DFT results

## ZrRuSi in Cc, #9, neutral antisite Ru on the Si sublattice (next to 6 Ru and 3 Zr), 36-atom cell
PBEsol results
remark: doubtful: the average over energy may be far from the value at the Fermi level itself, and can even change the other way
density of states within about 0.4 eV of the Fermi level: 0.444 states/eV per atom

## ordered YPt₂In₀.₅Ga₁.₅ in P4̄m2, #115, neutral antisite In on the Pt sublattice (site 2 of 3), 30-atom cell
MS-PBEl results
density of states within about 0.4 eV of the Fermi level: 0.511 states/eV per atom

## MnFe6Ga in P-6m2
WC results
remark: doubtful
density of states within about 0.4 eV of the Fermi level: 1.024 states/eV per atom
spin polarisation near the Fermi level: 1.10 %
largest spin moment on one atom: 2.447 μB

## LaZrPd6 in P4/mmm, neutral Pd vacancy (next to 8 Pd and 4 Zr), 32-atom cell
r2SCAN results
density of states within about 0.4 eV of the Fermi level: 0.185 states/eV per atom

## BaPd₂PSb in Fmmm, #69, substitutional S impurity at the P site, 1 in 6
r²SCAN+SOC results
density of states within about 0.4 eV of the Fermi level: 0.405 states/eV per atom

## Zr₆NiGa₂ in P6̄2m, #189, neutral native Ga interstitial, 27-atom cell
HSE06 results
density of states within about 0.4 eV of the Fermi level: 0.678 states/eV per atom

## ordered MoP₀.₇₅As₁.₂₅ in Cm, #8
PBEsol results
density of states within about 0.4 eV of the Fermi level: 0.337 states/eV per atom

## Sc₃RhGa₂ in P4/mmm, #123, neutral antisite Sc on the Rh sublattice, 24-atom cell
PBEsol results
density of states within about 0.4 eV of the Fermi level: 0.690 states/eV per atom

## Mg₃Y₃PdAgAl in P6̄, #174
r2SCAN results
remark: doubtful
density of states within about 0.4 eV of the Fermi level: 0.694 states/eV per atom

## BaPtAuAs₂ in P4/nmm, #129, neutral Au vacancy, 30-atom cell
r2SCAN results
density of states within about 0.4 eV of the Fermi level: 0.341 states/eV per atom

## Zr₂O in P3̄m1, #164, neutral O vacancy, 27-atom cell
r²SCAN-L results
density of states within about 0.4 eV of the Fermi level: 0.450 states/eV per atom

## CoNiAs in F-43m, Pd substituting for Co, 1 in 8
HSE06 results
density of states within about 0.4 eV of the Fermi level: 0.475 states/eV per atom